DFT results

Crystal & Space group & Functional & Result \\
\hline
In$_8$Ga$_6$Sn & No. 148 & r2SCAN & ΔE$_f$ 0.07 eV per atom \\
Mo$_4$GaGeC$_2$ & No. 187 & r2SCAN & unscreened free-carrier plasma energy ħω_p 5.06 eV; minimum Drude plasma frequency over polarization directions 3.41 eV; lowest volume plasmon energy E$_p$ 22.73 eV; plasmonic figure of merit −ε′/ε″ at 633 nm 0.19; absorptance averaged over the solar spectrum in the opaque limit 40 %; daylight transmission at 10 nm thickness 26 % \\
elpasolite Cs$_2$LiLuCl$_6$ & - & r2SCAN+rVV10 & number of electrons in occupied 5p states per Cs atom 6.0; occupied Cs 5p band center relative to the valence band maximum -5.68 eV; number of electrons in occupied 5d states per Lu atom 1.8; number of electrons in occupied 4f states per Lu atom 14; occupied Lu 4f band center relative to the valence band maximum -2.54 eV; number of electrons in occupied 3p states per Cl atom 5.6 \\
C32H20Cu2Mo4N4O17 & P-1 & r2SCAN+rVV10 & number of electrons in occupied 4d states per Mo atom 3.4; occupied Mo 4d band center relative to the valence band maximum -4.49 eV; number of electrons in occupied 2p states per C atom 2.7; occupied C 2p band center relative to the valence band maximum -5.16 eV; number of electrons in occupied 2p states per O atom 4.7; occupied O 2p band center relative to the valence band maximum -2.98 eV \\